First-principles data

NiFe2O4 (space group Pmma) by r²SCAN+U -> largest site-resolved magnetic moment 3.96 μ_B, magnetization 0.00 T, energy change from FM to the most stable non-FM ordering -197 meV per magnetic atom [experiment: NiFe2O4 (inverse spinel, Fd-3m): ordered moment 4.73 μB (for Fe, octahedral B site, neutron diffraction); NiFe2O4 (spinel, Fd-3m): saturation magnetisation 0.339 T (298 K)]
Pd2C (space group Pnnm) by r2SCAN meta-GGA -> total magnetic moment per atom 0.00 μB per atom
BaVO3 (space group R-3m, rhombohedral) by r2SCAN meta-GGA -> largest site-resolved magnetic moment 0.97 μ_B, magnetization 0.18 T, absolute spin polarisation at the Fermi level 96 %, energy change from FM to the most stable non-FM ordering 12 meV per magnetic atom
Ni2Pd7Sb (space group C2/m, monoclinic) by r2SCAN meta-GGA -> density 11.07 g cm⁻³, formation energy ΔE_cp relative to the most competing phases 59 meV per atom, cohesive energy (E_coh) 4.19 eV atom⁻¹, density of states at the Fermi level 0.67 per eV per atom
SrCuIn5 (space group P4mm, tetragonal), ISPIN = 1 by r2SCAN meta-GGA -> computed VBM–CBM gap 0.00 eV
Al2GeSb2 (space group P-42_1m, tetragonal) by r²SCAN+rVV10 -> density 4.41 g cm⁻³, formation energy ΔE_cp relative to the most competing phases 34 meV per atom, cohesive energy (E_coh) 3.58 eV atom⁻¹
Cs4InSn2Bi (space group C2/c, monoclinic), (100) face by r2SCAN meta-GGA -> surface energy γ 0.20 J/m2
FeRhO3 (space group R3c, rhombohedral) by r²SCAN+U, by a search for non-collinear orders -> net magnetisation with non-collinear spins allowed 0.00 μB per formula unit
Mg2Sc2Te5 (space group C2/m, monoclinic) by r2SCAN meta-GGA -> density 5.00 g cm⁻³, formation energy ΔE_cp relative to the most competing phases 20 meV per atom, cohesive energy (E_coh) 3.79 eV atom⁻¹
W2Mo6OsC9 (space group P-62m) by r2SCAN meta-GGA -> formation energy per atom -0.10 eV atom⁻¹
FeMoF6 (space group P4_122, tetragonal), (110) face by r²SCAN+U -> ionization potential (IP) 6.85 eV
CsBiSe3 (space group P1), no spin by r2SCAN meta-GGA -> formation energy per atom -0.63 eV atom⁻¹
Mg3MoN4 (space group C2/m, monoclinic) by r2SCAN meta-GGA -> modulus of rigidity 138 GPa, Young's modulus of elasticity 334 GPa
NbSn2Bi (space group C2) by r²SCAN+rVV10 -> density 8.41 g cm⁻³, formation energy ΔE_cp relative to the most competing phases 37 meV per atom, cohesive energy (E_coh) 4.14 eV atom⁻¹, density of states at the Fermi level 0.43 per eV per atom
ZrW2B6 (space group R-3m, rhombohedral) by DFT (PBEsol) -> total magnetic moment per atom 0.00 μB per atom
CuFeSi2N4 (space group Pc), (010) surface by r²SCAN+rVV10 -> ionization potential (IP) 4.85 eV
Be2AlO2N (space group R3m, rhombohedral) by AFQMC on cohesion (with the RPA's size correction) -> atomisation energy per atom calculated with AFQMC 5.97 eV atom⁻¹, relative correlation contribution to the cohesive energy 28 %
BiTaO4 (space group P-1) by r2SCAN meta-GGA -> formation energy per atom -2.42 eV atom⁻¹
ScAlCO (space group P6_3mc, hexagonal) by diffusion Monte Carlo on cohesion (with LDA's fixed nodes, against r²SCAN) -> DMC correction to E_coh -0.09 eV atom⁻¹
K2Ge2Te3 (space group P213) by r²SCAN+rVV10 -> atomic volume 34.4 Å³/atom
NbCr4C2N (space group R-3m, rhombohedral), (01-18) face by r2SCAN meta-GGA -> surface energy γ 1.55 J/m2
CrSbO3 (space group Pnma, orthorhombic) by r²SCAN+U -> modulus of rigidity 89 GPa, Young's modulus of elasticity 227 GPa
Cu2ThO4 (space group I41/a) by r²SCAN+U -> atomic volume 11.9 Å³/atom
Ti7Te8 (space group P3m1, trigonal) by r²SCAN+rVV10 -> computed VBM–CBM gap 0.00 eV
FeAl2Ge (space group Amm2, orthorhombic) by r2SCAN meta-GGA -> computed VBM–CBM gap 0.00 eV
Ba5SrAuScHf2Ti2O18 (space group I-4m2, tetragonal) by HSE06 hybrid DFT -> computed VBM–CBM gap 2.53 eV
Mn2VS4 (space group Imma) by r2SCAN meta-GGA -> density 3.65 g cm⁻³, formation energy ΔE_cp relative to the most competing phases 26 meV per atom, cohesive energy (E_coh) 4.34 eV atom⁻¹, density of states at the Fermi level 0.37 per eV per atom
BiTiRuO6 (space group P312, trigonal) by HSE06 hybrid DFT -> computed minimum vertical gap between the valence and conduction bands 1.67 eV, computed band gap in the presence of spin-orbit coupling 1.35 eV
ZnWN2 (space group P63/mmc) by HSE06 hybrid DFT -> computed VBM–CBM gap 0.96 eV
L12 Mn3Ge (space group Pm-3m, cubic) by r2SCAN meta-GGA -> total magnetic moment per atom 0.00 μB per atom [experiment: Mn3Ge (D0_22, I4/mmm): saturation moment per atom 0.23 μB (298 K, composition Mn3.4Ge)]
LiCuVO4 (space group Imma) by r2SCAN meta-GGA (remark: with a gain too small to trust) -> spin rotation per unit length along the spiral propagation direction 249 ° per nm, spin-spiral period 14 Å, deviation from collinearity of the nearest mutually rotated spins in the spin spiral 71 °
cubic diamond (C), ISPIN = 1 by r2SCAN meta-GGA -> computed VBM–CBM gap 4.36 eV [experiment: C (diamond, Fd-3m): band gap 5.33 eV]